Calculated properties

Crystal  Symmetry  System  Method  Remark  γ$_{surf}$ [J/m^2]
In$_2$Ta$_3$Se$_6$  R32, No. 155  (10$\bar{1}$1) facet, 15.1 Å thick layer  DFT-HSE06  doubtful: it includes the strain energy of another functional's geometry  0.86
MoW$_9$Ta$_2$  P$\bar{3}$m1, No. 164  (10$\bar{1}$0) facet, 7.8 Å thick layer  r²SCAN+D3(BJ)-ATM  -  4.01